First-principles data

AlCo4Ni3 in P4/mmm | r2SCAN | formation energy: -0.14 eV per atom
TaNb5C3S6 in Cm | r2SCAN+D3(BJ) | formation energy: -1.11 eV per atom
Mo2Nb4Zr2Si3Ge in C2 | r2SCAN | formation energy: -0.53 eV per atom
Sr2Ca2SiGe in P-4m2 | PBEsol | formation energy: -0.47 eV per atom
AlFe2Mn in P4/mmm | LDA | formation energy: -0.11 eV per atom
SnRh in C2/m | r2SCAN | formation energy: -0.40 eV per atom
InLaRb2Te4 in P2/m | SevenNet-0 (machine-learned potential) | formation energy: -1.08 eV per atom
PtSSe in I212121 | optB88-vdW | formation energy: 0.05 eV per atom
TaGe2 in Pnma | PBEsol | formation energy: -0.24 eV per atom
Sr2Sb2O7 in Cmcm | WC (remark: doubtful: it includes the strain energy of another functional's geometry) | formation energy: -1.98 eV per atom
PtNiCo2Hf4 in Pmm2 | r2SCAN | formation energy: -0.58 eV per atom
PtAu2Ag4 in Cmmm | LDA (remark: doubtful: it includes the strain energy of another functional's geometry) | formation energy: 0.05 eV per atom
RuCa3S6 in R-3c | r2SCAN-L (remark: doubtful: it includes the strain energy of another functional's geometry) | formation energy: -1.28 eV per atom
Sn2ZrHfO8 in Pm | MS2 (remark: doubtful: it includes the strain energy of another functional's geometry) | formation energy: -2.72 eV per atom
NaLaSrSTe2 in Cmcm | PBEsol | formation energy: -1.51 eV per atom
PtCoAs in P4/nmm | PBEsol | formation energy: -0.22 eV per atom
NiPt2CoFe2 in P4mm | MACE-MPA-0 (machine-learned potential) | formation energy: -0.10 eV per atom
UGe2 in Cmmm | LDA (remark: doubtful: it includes the strain energy of another functional's geometry) | formation energy: -0.18 eV per atom; vs experimental value: formation enthalpy = -20.9 kcal/mol (298 K)
Pd2Nb3 in I4/mmm | HSE06 (remark: doubtful: it includes the strain energy of another functional's geometry) | formation energy: -0.32 eV per atom
C3H5ClN2Se in P21/c | r2SCAN+rVV10 | formation energy: -0.14 eV per atom
CuNi2Ir3 in P3m1 | LDA (remark: doubtful: it includes the strain energy of another functional's geometry) | formation energy: 0.12 eV per atom
FeMoO4 in Cmcm | PBEsol | formation energy: -1.68 eV per atom; vs experimental value: FeMoO4 (phase not stated): formation enthalpy = -1075 kJ/mol (298 K)
Gd3In5O12 in Ia-3d | PBEsol | formation energy: -2.28 eV per atom
TaLaSn2O6 in R-3 | AM05 | formation energy: -2.25 eV per atom